DFT results

Q: What does RPBE//r2SCAN+rVV10 give for the reaction Cl* + H* → HCl(g) (recombinative desorption) at the two atoms of one dimer (Si-Cl and Ge-H) on otherwise H-covered Si0.5Ge0.5(001)-2×1, strained to the lattice of Si (−2.0%) (2.36 nm² cell) (remark: r2SCAN+rVV10 missed its lab check on barriers; no saddle was found; one random arrangement of the alloy)?
A: The Ea is 1.92 eV.

Q: What does RPBE//r2SCAN+rVV10 give for initially clean m-ZrO2(-111) after O → 2 Br exchange at 5.3 O sites per nm² (surface area of 1.33 nm² per cell) (remark: a rebuilt layer, which a real surface needn't reach)?
A: The E_vac(modified) − E_vac(unmodified), each relative to the potential deep in the slab is 1.87 eV.

Q: What does HSE06 on r2SCAN geometries give for an O atom (bonded to 1 In, 1 Ga and 1 Zn at 1.82 to 2.13 Å) in amorphous In-Ga-Zn oxide (In:Ga:Zn = 3:2:1) (defect-free, quenched sample 2) (remark: such values missed their lab check; a learned potential made the glass)?
A: The oxygen-17 quadrupolar coupling C_Q is 5.43 MHz.

Task: estimate the r2SCAN meta-GGA result for the bcc Mo(110) / about 7 Å of melt-quenched MoO2 / hcp Ru(0001) junction (the lowest in energy of 3 small samples, listed from the bottom up, matched at 14:15 surface cells, strained by up to 1.4%, each crystal's close-packed rows turned from the last one's by 11°) (remark: a learned potential made the glass; the film has reacted with the leads).
Answer: Bader charge transfer per unit area, bottom Mo (positive when this Mo donates electrons) 9.2 e/nm², net sheet charge density of the MoO2 (Bader partitioning) -8.0 e/nm² and net charge per unit area of the top Ru from Bader analysis -1.2 e/nm²

Q: What does GGA-PBEsol give for Co hopping between interstitial positions in monoclinic hafnium zirconate [No. 7] (an ordered alloy, path: the lowest for long-range travel along one line, charge 0) (remark: a rival form or path lies close; the supercell may bias an open shell's anisotropy; not checked against measurements)?
A: The ΔP_min, lowest principal value of the transition-state elastic dipole tensor less the orientational average of the ground-state one (P > 0 for expansion) is 2.3 eV, the second-largest eigenvalue of the migration dipole tensor P_sad − ⟨Pgs⟩, ground state averaged over its orientations, positive sign for dilation is 5.2 eV and the max. principal value of the migration dipole tensor, transition state minus orientational average of the ground state (> 0 for expansion) is 11.6 eV.

Q: What does HSE06 ΔSCF on r2SCAN+rVV10 geometries give for an In atom (in C2H6In; bonded to 2 C, and to Cl of the surface) of reacted InMe3 (split into C2H6ClIn (with Cl from the slab, with no bond to the surface) and CH3 (on Si)) on Cl/Si(100)-(2×1) (1 ML, one Cl per dimer atom) (at a coverage of 0.85/nm²) (remark: its lab check passed, but had no case like this; its calibration, in a metal, may not carry over; other products may be lower)?
A: The binding energy Eb of the indium 3d5/2 level with respect to the vacuum level of the surface without adsorbates (calibrated to one measured line) is 450.44 eV.

Task: estimate the ωB97X-D3(BJ) result for the entrance-channel complex of the gas-phase Al(CH3)3 + Si(OOH)(OSiH3)3 → Al(OOSi(OSiH3)3)(CH3)2 + CH4 reaction (singlet; second reactant: a molecular model of a hydroperoxide; surface modeled: silica).
Answer: r(H–C) for the bond made in the reaction 2.09 Å and H-C Mayer bond order (bond formed by the reaction) 0.07

Q: What does HSE06 ΔSCF on r2SCAN geometries give for a hydroxyl's O at interstitial H (charge +1) in Ga-Zn-O in the amorphous phase (Ga:Zn at. ratio 1:5) (remark: a learned potential made the glass; without the cell's charged background, about 0.2 eV higher per unit of positive charge; some sites include a lasting rearrangement of the glass)?
A: The O 1s core-level shift (CLS) averaged over 8 sites and referenced to the mean O binding energy in the defect-free film is 1.60 eV, the ΔBE(O 1s) relative to the O mean in the defect-free film (min of 8 sites) is 1.07 eV and the O 1s chemical shift with respect to the average O 1s binding energy in the defect-free film, highest of 8 sites is 2.10 eV.

Q: What does DLPNO-CCSD(T)/CBS//B3LYP-D4 plus ωB97M-V/SMD solvation give for the aqueous cleavage of the Ge-Si bond of GeHF2-SiH3 (a cluster model of SiGe) by water (3 further explicit waters, in pure water, associative path) (remark: this method missed its lab check; the change with temperature is unreliable; ωB97M-V's barriers for Ge and SiGe are far above those from measured etch rates)?
A: The log10 of the Eyring rate constant per bond (s⁻¹) in pure water at 80 °C is -14.7 and the log10 of the Eyring rate constant per bond (s⁻¹) in pure water at 160 °C is -11.0.

Task: estimate the optB88-vdW//rev-vdW-DF2 result for SiH2OC(CH3)(CHC(CH3)(O))* → SiH2* + acac* on Ir(111) (acac: acetylacetonate) (remark: the same calculation in rev-vdW-DF2 missed its lab check; a pose with a barely broken bond is lower; only an estimate, as no saddle converged; further bonds break past the saddle; the top lies below the separated reactants or products).
Answer: reaction barrier measured from the adsorbed reactant 0.15 eV

Task: estimate the PBEsol on r2SCAN geometries result for an extra Pb atom in porous organosilicate glass (SiCOH) with two methyl groups to three Si (charge +1, mean over cells) (remark: not checked against measurements; the glass is a bond-switching model; a saddle is unconfirmed).
Answer: diffusion barrier for 10 Å of travel starting at the global-minimum site 0.70 eV

Task: estimate the RPBE//r2SCAN+rVV10 result for the etch step *Ti + *OH + HF(g) → *Ti-F + H2O(g) (HF turning OH into H2O; once the site has reacted with 1 HF) on anatase TiO2(101) without adsorbates (surface area of 1.16 nm² per cell) (remark: not checked against measurements).
Answer: initial-state adsorption energy E_ads (negative values indicate binding) -0.22 eV, E_rxn, isolated reactants to isolated products -0.28 eV and reaction energy with products still adsorbed, relative to the separated reactants -0.46 eV

Q: What does HSE06 ΔSCF on r2SCAN geometries give for a Zn atom (neighbours O at 1.89, 1.94, 1.97 and 2.32 Å; nearest metal Zn at 3.21 Å; 1.89 Å from the defect) at an O vacancy (charge +2; the missing O was bonded to 1 In, 1 Ga and 2 Zn; nearest metals Zn at 1.9 Å, In at 2.4 Å, Zn at 2.8 Å, Ga at 2.8 Å and Ga at 3.6 Å) in amorphous InGaZnO_x (In/Ga/Zn molar ratio 2/1/1) (remark: not checked against measurements; a learned potential made the glass; includes a lasting rearrangement of the glass; without the cell's charged background, about 0.2 eV higher per unit of positive charge)?
A: The EB(Zn 2p) − ⟨EB(Zn 2p, defect-free film)⟩ is 0.39 eV.

Task: estimate the r2SCAN+rVV10 result for wurtzite AlN with Sc on 16.7% of the cation sites ((0001) film at +1% biaxial strain, one quasi-random Al40Sc8N48 cell, single domain) (remark: not checked against measurements).
Answer: C11 340 GPa, C12 137 GPa, C13 123 GPa, C33 258 GPa and C44 116 GPa

Task: estimate the optB88-vdW//rev-vdW-DF2 result for CH3C(C)CH3_ads → CH3C(C)CH2_ads + H_ads on silicon-terminated Mo5Si3(110) (remark: the same calculation in rev-vdW-DF2 missed its lab check).
Answer: reaction barrier measured from the adsorbed reactant 1.05 eV

Task: estimate the transition-state theory on HSE06-D3(BJ)//r2SCAN+rVV10 result for the reaction O-H* + HfCp2Me2 → O-Hf(C5H5)2Me* + CH4 (HfCp2Me2 = bis(cyclopentadienyl)dimethylhafnium) on amorphous MoO3 with 4.1 OH/nm² (model of the native oxide on Mo) (lateral cell area 1.46 nm², under 10 Pa of gas) (remark: r2SCAN+rVV10 missed its lab check on sticking probabilities; an upper limit; from a constrained structure, not a true saddle; one patch of a glass that a learned potential made; with estimated vibrations).
Answer: log10(r_net / s⁻¹) per site at 150 °C, competing reactions neglected -1.7, log10(r_net / s⁻¹) per site at 250 °C, competing reactions neglected -1.8, log10(r_net / s⁻¹) per site at 350 °C, competing reactions neglected -1.8 and log10(r_net / s⁻¹) per site at 450 °C, competing reactions neglected -1.8